DFT results

RPBE gives C1 Si1 (P6₃mc) (4H phase, isotropic in-plane tensile strain in (0001), relaxed along the plane normal) (remark: not checked against measurements) a theoretical biaxial strength at the first true-stress peak of 43.1 GPa and a biaxial engineering strain at peak stress of 20 %. r2SCAN predicts that the Al(Zn)–V(Zn) center in wurtzite ZnO (charge -1, atom: O with 3 Zn at 1.88 to 1.89 Å, 2.2 Å from the defect) has a net Bader charge on O in the ground state of -1.24 e and a defect-induced change in the Bader charge on oxygen of 0.03 e. r2SCAN + harmonic transition-state theory predicts that O vacancy close to the GaN(0001)/Al₂O₃ interface (4.8 Å into the amorphous Al2O3 from interface 1, the Ga face, (0001), of GaN against Al2O3, total charge +1, reaction: H in the O vacancy → the vacancy + H on a nearby anion) (remark: one path at one site in one model; only H's modes are counted; no tunnelling; not checked against measurements) has a forward kinetic isotope effect, kH/kD, at 125 °C of 2.0, a forward kinetic isotope effect, kH/kD, at 400 °C of 1.6, a kH/kD for the reverse reaction at 125 °C of 4.2 and a kH/kD for the reverse reaction at 400 °C of 2.5. r2SCAN ΔSCF on r2SCAN+rVV10 geometries predicts that a C atom (in C2H3O2; bonded to 3 H and C) of reacted acetic acid (split into C2H3O2 (on Hf) and H (on O)) on amorphous HfO₂ surface at a coverage of 6.7 F atoms per nm² (coverage = 0.84/nm2) (remark: not checked against measurements; one small patch, and a learned potential made the glass; the surface is metastable, as it has a lower form; other products may be lower) has a C 1s core-level shift with respect to C bound to 3 H and another C in gaseous AcOH of -0.47 eV, an initial-state contribution to the C 1s core-level shift relative to C bonded to 3 H and C in gas-phase AcOH of 0.59 eV and a ΔBE_final-state(C 1s) vs. C bonded to 3 H and C in AcOH(g) of -1.06 eV. r2SCAN with semicore states predicts that an O atom (bonded to 2 In and 1 Ga at 1.85 to 2.23 Å) in amorphous In-Ga-Zn oxide (In:Ga:Zn = 10:1:1) (defect-free, quenched sample 3) (remark: such values missed their lab check; a learned potential made the glass) has an oxygen-17 quadrupolar coupling C_Q of 3.66 MHz. r2SCAN gives Fd-3m Ge_(1−x)B_x with x = 0.781% (3.4×10²⁰ substitutional B atoms per cm³) (periodic array of neutral dopants, at the undoped r2SCAN lattice, conduction band edge taken at L) (remark: not checked against measurements) a difference in Fermi level depth in the valence band (with SOC minus without, undoped host, rigid bands, equal hole count) of 0.088 eV. rev-vdW-DF2 predicts that the Mn_Ir defect 2.2 Å below the Ir(111) surface has a height h of Mn above the top atoms of the bare surface of -2.17 Å, an off-site displacement of Mn of 0.01 Å, a nearest-neighbor Mn–Ir distance of 2.64 Å, an AIM atomic charge q_Mn of 0.84 e, a change in the slab's magnetic moment of 2.2 μB and a maximum host-atom displacement of 0.05 Å. harmonic transition-state theory on r2SCAN+rVV10//rev-vdW-DF2 predicts that the reaction PF2O* → PF2* + O* on Rh(211) (remark: the same calculation in rev-vdW-DF2 missed its lab check on barriers; the slab's lower magnetic state isn't used) has a base-10 logarithm of the forward reaction rate constant in s⁻¹ at 200 °C of 2.9, a base-10 logarithm of the forward reaction rate constant in s⁻¹ at 300 °C of 4.6, a base-10 logarithm of the forward reaction rate constant in s⁻¹ at 400 °C of 5.9 and a log10 kb (s⁻¹ per site, unit coverages) at 300 °C of 8.5. HSE06 gives Oᵢ in beta-Ga₂O₃ (charge +1, spin 1/2, about C1 symmetry, nucleus: Ga with 4 O at 1.83 to 1.88 Å, 2.84 Å from the atom with the most spin) (remark: the isotropic part lacks core polarization) a ⁶⁹Ga principal hyperfine coupling constant (smallest in magnitude) of -6.48 MHz, a gallium-69 hyperfine parameter along the principal axis of second-strongest coupling of -7.19 MHz and a largest-magnitude principal value of the ⁶⁹Ga hyperfine tensor of -7.43 MHz. r2SCAN+rVV10 gives a bilayer of MoSSe (S-Mo-Se from the bottom) in AbA BaB stacking (sites lettered from the bottom, anions in capitals) a spacing of the atomic planes bounding the van der Waals gap of 3.188 Å, a rigid-layer shear mode frequency of 18.7 1/cm and a rigid-layer breathing mode frequency of 33.3 1/cm. B2GP-PLYP-D3(BJ)//ωB97X-D3(BJ) predicts that the polar dissociation of an isolated IrF₂(OH) molecule to IrF₂⁺ and OH⁻ by electron impact (remark: not checked against measurements) has a thermochemical onset at 0 K of 11.43 eV. r2SCAN+rVV10//rev-vdW-DF2 predicts that SiCl3F adsorbed on Si-terminated tetragonal WSi2(112) (remark: the same calculation in rev-vdW-DF2 missed its lab check on binding energies) has a ΔG of adsorption at 200 °C and a pressure of 10 Pa, harmonic adsorbate model of 0.80 eV, a ΔG of adsorption at 300 °C and a pressure of 10 Pa, harmonic adsorbate model of 1.04 eV and a ΔG of adsorption at 400 °C and a pressure of 10 Pa, harmonic adsorbate model of 1.27 eV.